| Crystal | Symmetry | System | Theory | Result |
|---|---|---|---|---|
| TiRuPt | P63/mmc | - | r²SCAN+rVV10 | density of states N(E) averaged over approximately EF ± 0.2 eV 0.583 states/eV per atom |
| Zr4In2CO | P-3m1, No. 164 | - | DFT-PBEsol | density of states N(E) averaged over approximately EF ± 0.2 eV 0.510 states/eV per atom; G_VRH 70.77 GPa; aggregate Young's modulus Y (VRH) 180.5 GPa; elastic stiffness constant C11 220.8 GPa; elastic stiffness constant C12 83.00 GPa; elastic stiffness constant C13 93.52 GPa |
| Cd2La2Sb2N | I4/mmm, No. 139 | constrained to the Mg2La2Sb2N lattice | DFT-r2SCAN | density of states N(E) averaged over approximately EF ± 0.2 eV 0.367 states/eV per atom |
| Al3Ni2 | Immm | +2% biaxial strain in the (100) plane, other dimensions held | DFT-r2SCAN | density of states N(E) averaged over approximately EF ± 0.2 eV 0.427 states/eV per atom; E_strain 10.41 meV/atom; ⟨σ∥⟩ (tension positive) 6.076 GPa |
| La2Au4ZnGaIn2 | C222, No. 21 | - | SOGGA | density of states N(E) averaged over approximately EF ± 0.2 eV 0.554 states/eV per atom |
| Mg2Y3Sc | P4/mmm | +3% uniaxial strain along [100], other dimensions held | DFT-PBEsol | density of states N(E) averaged over approximately EF ± 0.2 eV 1.495 states/eV per atom; E_strain 4.520 meV/atom; σ (uniaxial, tension positive) 1.735 GPa |
| ZrTiGe | I4/mmm | - | DFT (LDA) | density of states N(E) averaged over approximately EF ± 0.2 eV 0.852 states/eV per atom; total-energy difference E − E_P-62m 6.52 meV/atom |
| Pd2InGa | Fm-3m, No. 225 | constrained to the Pd2InAl lattice | DFT (LDA) | density of states N(E) averaged over approximately EF ± 0.2 eV 0.365 states/eV per atom; Fermi-surface average of vF 8.996 10⁵ m/s |
| Mg2CoSn | P63/mmc, No. 194 | uniaxially strained by +1% along [11-20] | BLYP | density of states N(E) averaged over approximately EF ± 0.2 eV 0.571 states/eV per atom |
| AgSO4 | I-4, No. 82 | - | DFT-HSE06 | density of states N(E) averaged over approximately EF ± 0.2 eV 0.498 states/eV per atom |
| SrLaPd2Sb2 | P-3m1, No. 164 | - | DFT (LDA) | density of states N(E) averaged over approximately EF ± 0.2 eV 0.414 states/eV per atom |
| W5Mo | P-3m1, No. 164 | - | DFT-HSE06 | density of states N(E) averaged over approximately EF ± 0.2 eV 0.319 states/eV per atom |